Simulation summary

Calculations on a C atom (in C12H30N4W; bonded to 3 H and N; C-N 1.48 Å) of reacted W(NtBu)2(NMe2)2 (turned into C12H31N4OW (with OH from the slab, on Hf and O)) on hydroxylated (-111) face of monoclinic-phase HfO2 bearing 2.3 terminal and 2.3 bridging OH groups per square nanometer (coverage 0.57 per nm²) with r²SCAN on r²SCAN+rVV10 geometries (remark: other products may be lower) yield an atoms-in-molecules (AIM) charge on C in the ground state of 0.24 e, a Bader charge on C in the core-hole state, including the charge of the hole of -0.84 e and an increase in the adsorbate's Bader electron population with the core hole (an overestimate of the charge transfer) of 0.16.
With rev-vdW-DF2, we obtain for atomic Br adsorbed on Al/Sc-terminated Al3Sc(111) precovered with 8.6 Br per nm² (1.16 nm² cell) (remark: this method missed its lab check on clean surfaces) an Ead (negative = bound) of -2.19 eV and a change in E_ads with respect to the pristine surface (positive = less strongly bound) of 1.37 eV.
Calculations on the reaction Ir(EtCp)(chd)* → Ir(cyclo[CH2CHCHCHCHCH])(EtCp)* + H* on Ir(100) (chd: 1,3-cyclohexadiene) with optB88-vdW//rev-vdW-DF2 (remark: the same calculation in rev-vdW-DF2 missed its lab check) yield a transition-state energy referenced to the vapour-phase reactant of -0.97 eV.
With DFT (PBEsol), we obtain for Th migration along the coincidence-lattice interface of Ir(111) with Si-terminated 3C-SiC(111) (matched at 4:3 surface cells, rotated by 30°, SiC strained by 1.9% and 1.9%) (remark: the same calculation in r2SCAN missed its lab check; an idealized interface) a Th_Ir–V_Ir pair migration barrier along [-101] of 3.57 eV and a Th_Ir–V_Ir pair migration barrier along [1-21] of 3.57 eV.
With ωB97X-D3(BJ), we obtain for the W(CH3)6 + HCl → W(CH3)5Cl + CH4 TS (protolysis, gas phase) (singlet path) a H-C distance (forming bond) of 1.64 Å and a Mayer bond order of the forming H-C bond of 0.18.
Calculations on Ca/Ge co-doped rocksalt GaN with 25% Ca and 25% Ge on the cation sites (stress-free, one quasi-random Ga24Ca12Ge12N48 cell) with HSE06 on r²SCAN+rVV10 geometries (remark: the same calculation in r2SCAN+rVV10 missed its lab check) yield an energy above the wurtzite phase of 496.0 meV per formula unit.
Calculations on an O atom (neighbours Zn at 1.94 Å (which has 3 O), Zn at 1.98 Å (4 O), Zn at 1.98 Å (4 O), In at 2.16 Å (5 O); 3.17 Å from the defect) at an O vacancy (charge +2; the missing O was bonded to 1 In and 2 Zn; nearest metals In at 2.2 Å, Zn at 2.7 Å, Zn at 2.8 Å, Zn at 2.8 Å and Zn at 3.0 Å) in amorphous InGaZnO_x (In/Ga/Zn molar ratio 5/1/6) with DFT (r2SCAN) (remark: such values missed their lab check; a learned potential made the glass; includes a lasting rearrangement of the glass; the sign means little, as η is near 1) yield a nuclear quadrupole coupling constant C_Q of ¹⁷O of -2.39 MHz and a ηQ of 0.96.
With harmonic transition-state theory on rev-vdW-DF2, we obtain for BH3* + Cl* → BH2* + HCl* over Rh(211) at an Cl precoverage of 5.6 per nm² (1.07 nm² cell) (remark: this method missed its lab check on clean surfaces' barriers; the layer rearranges into a higher form than its reference, and a lower one may exist) a common logarithm of the rate constant of the forward reaction in s⁻¹ per site, at 200 °C and unit coverages of 5.4, a common logarithm of the rate constant of the forward reaction in s⁻¹ per site, at 300 °C and unit coverages of 6.9, a common logarithm of the rate constant of the forward reaction in s⁻¹ per site, at 400 °C and unit coverages of 7.9 and a log10 of the reverse rate coefficient in s⁻¹ per surface site at 300 °C, for unit coverages of the reacting species of 7.4.
With r²SCAN+rVV10, we obtain for the reaction Si-O + CH3OH → Si-OCH3 + H-O of one molecule with one Si-O bond in amorphous La2Si2O7 (at one 1.63 Å bond picked for a low transition state and for a low product, with the attacked Si bonded to 4 O, and the leaving O to 1 Si and 2 La at angles of 100° and 130° to the bond) (remark: this method missed its lab check on reaction energies; a learned potential made the glass; other bonds change too; the search is unsure in glasses with a metal; includes a lasting rearrangement of the glass) a ΔGr (T = 25 °C, pi = 1 bar for every gas) of -0.24 eV, a ΔGr (T = 400 °C, pi = 1 bar for every gas) of 0.47 eV and a ΔGr (T = 900 °C, pi = 1 bar for every gas) of 1.37 eV.
Calculations on solid Mn(C13H19)(CO)2 (C13H19 has SMILES C=CCCc1c(C)c(C)c(C)[c-]1C) (molecular crystal, space group P21/c, 4 formula units per primitive cell, hypothetical packing copied from the Re analogue) with PBE0-D4//rev-vdW-DF2 (remark: the same calculation in rev-vdW-DF2 missed its lab check on differences between like compounds) yield a static-lattice sublimation energy of 91.4 kJ mol⁻¹, a ΔH_subl at 298 K (est., static energy less 2RT) of 86.4 kJ mol⁻¹ and a D4 term of the sublimation energy excluding zero-point and thermal effects of 101.8 kJ mol⁻¹.
Calculations on a C atom (in a molecule with no bond to the surface; bonded to 2 H, N and C; one of 2 alike) of intact adsorbed HNEt2 on α-cristobalite SiO2(101) with 4.9 Q³ silanols/nm² (coverage 0.61 per nm²) with r²SCAN on r²SCAN+rVV10 geometries (remark: at best metastable, as a reacted form is lower) yield an atoms-in-molecules (AIM) charge on C in the ground state of 0.42 e, a Bader charge on C in the core-hole state, including the charge of the hole of -0.74 e and an increase in the adsorbate's Bader electron population with the core hole (an overestimate of the charge transfer) of 0.07.
With r²SCAN+rVV10 with HSE06 band edges + a hydrogenic model with r²SCAN's band mass, we obtain for a cadmium-for-antimony substitution in BiSbTe3 in P2/m, No. 10 (an ordered alloy, in the growth that favours it most, with chemical potentials relative to the elements of -1.03 eV for Cd and -0.33 eV for Sb) (remark: an unsure finite-size correction; not checked against measurements) a formation energy at the VBM for charge state 0 of 0.43 eV.